DFT results

V_O defect in the interface region of a-ZrO$_{2}$ on a-Al$_{2}$O$_{3}$, 0.6 Å deep in the a-ZrO$_{2}$ layer measured from interface 2, bonded to 1 Al and 3 Zr by HISS (remark: one site in one model; a nearby site is lower; a lower state of another sort isn't counted; a lower structure may be missing; the same calculation in HSE06 missed its lab check) => E(+2/0) − E$_{V}$, with E$_{V}$ of amorphous ZrO$_{2}$ 4.14 eV